| formula | symmetry | method | result |
|---|---|---|---|
| LiBe2AsH2 | #11 | r2SCAN | Li-site Vzz 0.065 ×10²¹ V/m²; quadrupole asymmetry parameter for lithium 0.92; magnitude of e²qQ/h at the Li site 0.063 MHz; highest zero-field quadrupole resonance frequency of the Li nuclei 0.036 MHz; Be-site Vzz -0.19 ×10²¹ V/m²; quadrupole asymmetry parameter for beryllium 0.32 |
| Ru5AuAl6 | Immm | r2SCAN | imaginary dielectric function ε2 (interband only) at 0.5 eV 101; imaginary dielectric function ε2 (interband only) at 0.75 eV 32; imaginary dielectric function ε2 (interband only) at 1 eV 16; imaginary dielectric function ε2 (interband only) at 1.25 eV 9.9; imaginary dielectric function ε2 (interband only) at 1.5 eV 8.2; imaginary dielectric function ε2 (interband only) at 2 eV 9.1 |
| C15H19AuClN3O | #4 | r2SCAN+rVV10 | computed smallest direct band-gap energy Eg,dir 4.22 eV; computed band gap with SOC 4.12 eV |
| MoSI | #216 | r2SCAN | volume 23.9 Å^3/atom |
| Ti2PdPt9 | #123 | r2SCAN | computed band-gap energy 0.00 eV |
| Co3Te4 | #12 | r2SCAN | worst-axis ρ0λ 78.7 ×10⁻¹⁶ Ω m² |
| CoTi2O2(PO4)2 | P21/c | r2SCAN+U | electron DOS effective mass 5.4 m_e; effective density of states at the conduction band edge at 300 K 3.2e+20 cm⁻³; gap to the next-higher conduction band in the same spin channel 0.00 eV; separation between Ec↑ and Ec↓ 0.02 eV; hole effective mass 14 m_e; hole DOS mass mdh 8.0 m_e |
| W2N | P63/mmc | r2SCAN | PDOS(EF) of tungsten 5d orbitals per eV per atom of W 0.74; PDOS(EF) of nitrogen 2p orbitals per eV per atom of N 0.066 |
| Lu2SeS2 | #71 | r2SCAN+rVV10 shifted to the HSE06 gap | n (E ∥ a, λ = 589 nm) 2.68; refractive index along the b axis at 589 nm 2.53; refractive index along the c axis at 589 nm 2.58 |
| ScAg8Zn2 | #12 | r2SCAN | width of the hyperbolic region 0.00 eV; average interband ε₂ between 800 and 2500 nm 52 |
| Y4Mg3Cu2 | C2/m | r2SCAN | mean Bader charge on yttrium atoms 1.11 e; mean Bader charge on magnesium atoms 0.52 e; mean Bader charge on copper atoms -3.01 e |
| MnNi4Ge | C2/m | r2SCAN | Mn 3d orbital occupancy per atom 5.7; band center ε_3d − EF of occupied Mn states -2.97 eV; Ni 3d orbital occupancy per atom 8.9; band center ε_3d − EF of occupied Ni states -1.98 eV; Ge 4s orbital occupancy per atom 1.5; band center ε_4s − EF of occupied Ge states -9.98 eV |
| BaPtZn3 | #74 | r2SCAN | real part ε1 of the complex permittivity for 633 nm light 0.33; imaginary part of the dielectric constant at a wavelength of 633 nm 12 |
| La4HfN5 | I4 | r2SCAN | R(450 nm) 24 %; R(550 nm) 22 %; R(633 nm) 20 %; R(650 nm) 20 % |
| Ba3Sc2Bi4 | #12 | r2SCAN+rVV10 | average Bader volume of Ba 31.4 Å³; average Bader volume of Sc 15.0 Å³; average Bader volume of Bi 56.2 Å³ |
| HfZrO | P21/c | r2SCAN | ħω_p (intraband, unscreened) 2.58 eV; unscreened plasma energy (minimum over polarisation directions) 2.15 eV; lowest-energy plasmon 14.67 eV; solar absorptance of an opaque sample 51 %; luminous transmittance T_lum for a 10 nm thin film 27 %; width of the hyperbolic region 0.00 eV |
| Ba4Ag3Sn | Pmm2 | r2SCAN | plasma energy ħω_p 2.29 eV; rms electron group velocity at EF 3.28 ×10⁵ m/s; bulk resistivity × electron mean free path 32.8 ×10⁻¹⁶ Ω m²; lowest plasma frequency ωp 1.42 eV; Drude plasma energy (maximum over directions) 2.78 eV; ρ × λ (best axis) 23.2 ×10⁻¹⁶ Ω m² |
| P4S10 | P-1 | r2SCAN + spin-orbit coupling | spin-orbit-induced spin splitting in the valence band 0.00 meV; valence-band spin-splitting constant 0.00 eV Å; conduction-band spin splitting Δc 0.00 meV; conduction-band spin-splitting constant α 0.00 eV Å |
| Cd2NiF6 | P42/mnm | r2SCAN+U | average electron effective mass 0.48 m_e |
| La3Rh2 | #167 | r2SCAN | bulk modulus 50 GPa |
| Rb3BS3 | #14 | r2SCAN+rVV10 | hole mass 13° off the a-axis 3.6 m_e; b-axis hole effective mass 10 m_e; hole effective mass at 13 degrees from the direction perpendicular to the ab plane 13 m_e |
| Ca2ScZrSb4 | #10 | r2SCAN+rVV10 | magnitude of e²qQ/h at the Zr site 6.42 MHz; highest zero-field quadrupole resonance frequency of the Zr nuclei 1.71 MHz |
| Pr2Zn5Pb | #63 | r2SCAN | real part ε1 of the complex permittivity for 633 nm light 1.4; imaginary part of the dielectric constant at a wavelength of 633 nm 19 |
| TiCoIrSn | #216 | r2SCAN | volume 15.2 Å^3/atom |
| RbNp2Br7 | #65 | r2SCAN+rVV10 | magnetic moment 0.80 μB/atom |
| KCuZrF7 | #63 | r2SCAN | bulk modulus 58 GPa |
| orthorhombic antiperovskite Ca3AsN | - | r2SCAN | electron DOS effective mass 0.57 m_e; effective density of states at the conduction band edge at 300 K 1.1e+19 cm⁻³; energy difference between the first and second conduction bands 0.00 eV; hole effective mass 0.53 m_e; hole DOS mass mdh 0.62 m_e; valence band effective density of states Nv at 300 K 1.2e+19 cm⁻³ |
| K2AgCl2F2 | Cmce | r2SCAN | minimum silver–fluorine bond distance d_min 2.11 Å; minimum silver–chlorine bond distance d_min 2.48 Å; minimum potassium–fluorine bond distance d_min 2.78 Å |
| CrPd14Bi | #123 | r2SCAN | average Bader volume of Cr 11.0 Å³; average Bader volume of Pd 15.6 Å³; average Bader volume of Bi 17.2 Å³ |
| Cs8O3Br2 | #12 | HSE06 | computed smallest direct band-gap energy Eg,dir 2.21 eV; computed band gap with SOC 2.16 eV |
| TaPd2 | #71 | r2SCAN | imaginary dielectric function ε2 (interband only) at 0.5 eV 26; imaginary dielectric function ε2 (interband only) at 0.75 eV 24; imaginary dielectric function ε2 (interband only) at 1 eV 21; imaginary dielectric function ε2 (interband only) at 1.25 eV 21; imaginary dielectric function ε2 (interband only) at 1.5 eV 20; imaginary dielectric function ε2 (interband only) at 2 eV 18 |
| Y6Ag2In | #71 | r2SCAN | worst-axis ρ0λ 49.8 ×10⁻¹⁶ Ω m² |